First-principles data

With PBEsol on HSE06 geometries, we obtain for the cadmium–germanium complex (Cd_Ga–Ge_Ga) in GaN (charge +1, spin 1/2, about C1 symmetry, nucleus: Ga with 4 N at 1.93 to 1.95 Å, 1.95 Å from the atom with the most spin, the higher in isotropic coupling's size of 2 such) an e²qQ/h for ⁶⁹Ga of 9.35 MHz and a local spin population from Voronoi analysis of -0.001 electrons.